[LDA] BaGe2Si2 (space group P-3m1): electronic DOS in a window of about ±0.2 eV centered on the Fermi energy = 0.275 states/eV per atom